DFT results

| compound | space group | system | method | result |
|---|---|---|---|---|
| orthorhombic CuCdNp2O8 | Cmmm, No. 65 | - | r²SCAN shifted to the HSE06 gap | refractive index at long wavelengths 2.21; electronic permittivity 4.90; refractive index at 589 nm 2.29; birefringence at long wavelengths 0.264; birefringence at 589 nm 0.285; Abbe number 20 |
| monoclinic Ti8WGa2 | C2/m, No. 12 | - | r²SCAN | field gradient Vzz (W) 22.6 ×10²¹ V/m²; field gradient's asymmetry (W) 0.16; field gradient Vzz (Ga) 1.23 ×10²¹ V/m²; field gradient's asymmetry (Ga) 0.75; quadrupole coupling size (Ga) 5.09 MHz; highest NQR line (Ga) 2.77 MHz |
| YNb2Ru5B2 | Cmmm | 99Ru Mössbauer spectrum | r²SCAN | mean isomer shift against Ru metal -0.13 mm/s |
| EuPdSbO6 | P-31c | - | r²SCAN | volume 13.1 Å³ per atom |
| SnP2O6 | C2221 | - | r²SCAN | nearest neighbours (P–O) 1.48 Å; nearest neighbours (Sn–O) 2.15 Å |
| monoclinic SrCoC | P2_1/c, No. 14 | - | r²SCAN | elastic constant (C11) 97.4 GPa; elastic constant (C12) 50.8 GPa; elastic constant (C13) 69.1 GPa; elastic constant (C22) 162 GPa; elastic constant (C23) 98.6 GPa; elastic constant (C33) 190 GPa |
| triclinic C13H16N4O3 | P-1, No. 2 | - | r²SCAN + spin-orbit coupling | valence spin splitting 0.00 meV; valence spin splitting coefficient α 0.00 eV Å; conduction spin splitting 0.00 meV; conduction spin splitting coefficient α 0.00 eV Å |
| KPaPd2Sb2 | P-3m1 | - | r²SCAN + spin-orbit coupling | valence spin splitting 0.00 meV; valence spin splitting coefficient α 0.00 eV Å; conduction spin splitting 0.00 meV; conduction spin splitting coefficient α 0.00 eV Å |
| hexagonal NdHoH2Cl4 | P-6m2, No. 187 | - | r²SCAN+rVV10 | hole mass (in the ab plane) 3.5 m_e; hole mass (along c) 8.2 m_e |
| orthorhombic MgScTiS4 | Imma, No. 74 | - | HSE | calculated least direct gap 1.53 eV |
| orthorhombic Zr5Mn4Al | Pmmm, No. 47 | - | r²SCAN | electrons per atom (filled shells, Zr 4d) 3.3; band centre from the Fermi level (filled shells, Zr 4d) -1.53 eV; electrons per atom (filled shells, Mn 3d) 5.6; band centre from the Fermi level (filled shells, Mn 3d) -2.44 eV; electrons per atom (filled shells, Al 3p) 2.4; band centre from the Fermi level (filled shells, Al 3p) -2.47 eV |
| cubic V6CoSi | Pm-3, No. 200 | - | r²SCAN | colour CIELAB (L*) 85; colour CIELAB (a*) 0.00; colour CIELAB (b*) 4; colour CIELAB (C*) 4 |
| rhombohedral Nb2Cr3Mn | R-3m, No. 166 | - | r²SCAN | mean Bader basin volume (Nb) 15.3 Å³; mean Bader basin volume (Cr) 13.3 Å³; mean Bader basin volume (Mn) 13.8 Å³ |
| monoclinic ordered Ba1.5Sr0.5Ni | C2/m, No. 12 | - | r²SCAN+rVV10 | formation energy 0.03 eV per atom |
| trigonal Li3MgHg2 | P-3m1, No. 164 | - | r²SCAN | unscreened plasma energy of free electrons 6.39 eV; least unscreened plasma energy over polarisations 5.29 eV; lowest plasmon 7.60 eV; plasmonic quality −ε1/ε2 at 633 nm 1.3; sunlight absorbed by an opaque piece 21 %; daylight through a 10 nm film 27 % |
| monoclinic Na5AgGe2S7 | C2/c, No. 15 | - | r²SCAN | nearest neighbours (Ge–S) 2.20 Å; nearest neighbours (Ag–S) 2.58 Å; nearest neighbours (Na–S) 2.80 Å |
| La2Mn2GeSi | P4mm | - | r²SCAN | plasma frequency 1.23 eV; rms Fermi velocity 2.09 ×10⁵ m/s; resistivity times mean free path 74.4 ×10⁻¹⁶ Ω m²; lowest plasma frequency 0.94 eV; highest plasma frequency 1.36 eV; resistivity times mean free path along best axis 63.1 ×10⁻¹⁶ Ω m² |
| tetragonal YCo2Ga2 | P4/nmm, No. 129 | - | r²SCAN | unscreened plasma energy of free electrons 3.40 eV; least unscreened plasma energy over polarisations 2.52 eV; lowest plasmon 14.34 eV; plasmonic quality −ε1/ε2 at 633 nm 0.42; sunlight absorbed by an opaque piece 38 %; daylight through a 10 nm film 31 % |
| tetragonal Sr2Pt3AuAs4 | P-4m2, No. 115 | - | r²SCAN | states at the Fermi level per eV per atom of its element (Sr 4d) 0.18; states at the Fermi level per eV per atom of its element (Pt 5d) 0.28; states at the Fermi level per eV per atom of its element (Au 5d) 0.12; states at the Fermi level per eV per atom of its element (As 4s) 0.045; states at the Fermi level per eV per atom of its element (As 4p) 0.31 |
| monoclinic Pd8PtAl2 | C2/m, No. 12 | - | r²SCAN | colour CIELAB (L*) 83; colour CIELAB (a*) 1; colour CIELAB (b*) 4; colour CIELAB (C*) 4 |
| NbCoRuIn | F-43m | - | r²SCAN | mean Bader charge (Nb) 1.14 e; mean Bader charge (Co) -0.30 e; mean Bader charge (Ru) -1.11 e; mean Bader charge (In) 0.27 e |
| monoclinic Ba4RhAg2 | C2/m, No. 12 | - | r²SCAN | wavelength (dip in reflectance) 420 nm; reflectance (dip in reflectance) 47 % |
| Y3Pt4Zn2 | C2/m | - | r²SCAN | states at the Fermi level per eV per atom of its element (Y 4d) 0.72; states at the Fermi level per eV per atom of its element (Pt 5d) 0.18; states at the Fermi level per eV per atom of its element (Zn 3d) 0.009 |
| tetragonal Ta5Mo4Mn | P4/mmm, No. 123 | - | r²SCAN | permittivity at 633 nm (ε1) -0.74; permittivity at 633 nm (ε2) 19 |
| tetragonal Cs2BaI2Cl2 | I4/mmm, No. 139 | - | r²SCAN shifted to the HSE06 gap + spin-orbit coupling | refractive index at 589 nm (across c) 1.71; refractive index at 589 nm (along c) 1.76 |
| tetragonal Ti4Nb3Al | P4/mmm, No. 123 | - | r²SCAN | electrons per atom (filled shells, Ti 3d) 2.8; band centre from the Fermi level (filled shells, Ti 3d) -1.26 eV; electrons per atom (filled shells, Nb 4d) 4.5; band centre from the Fermi level (filled shells, Nb 4d) -1.52 eV; electrons per atom (filled shells, Al 3p) 2.6; band centre from the Fermi level (filled shells, Al 3p) -2.32 eV |
| monoclinic AgH2F3 | C2/c, No. 15 | - | r²SCAN | formation energy -1.50 eV per atom |
| orthorhombic SrNiPaS3 | Cmcm, No. 63 | - | r²SCAN | hole mass (along a) 0.78 m_e; hole mass (along b) 2.7 m_e; hole mass (along c) 3.6 m_e |
| hexagonal Sr2RhAl3 | P6_3/mmc, No. 194 | - | r²SCAN | electrons per atom (filled shells, Rh 4d) 8.6; band centre from the Fermi level (filled shells, Rh 4d) -2.18 eV; electrons per atom (filled shells, Al 3p) 2.5; band centre from the Fermi level (filled shells, Al 3p) -2.29 eV |
| monoclinic NiSb2Se4 | C2/m, No. 12 | - | r²SCAN+rVV10 | volume 24.8 Å³ per atom |
| Co2N | Pbcn | - | r²SCAN | largest spin moment within a sphere 1.11 μB; mean spin splitting in the top 1 eV of filled states 0.037 eV; mean spin splitting in the bottom 1 eV of empty states 0.057 eV; largest spin polarisation of a current 16 %; best other order less best altermagnet 1.9 meV per magnetic atom |
| orthorhombic ScAg6Al6 | Immm, No. 71 | - | r²SCAN | nearest neighbours (Ag–Al) 2.66 Å; nearest neighbours (Al–Al) 2.66 Å; nearest neighbours (Sc–Ag) 3.00 Å |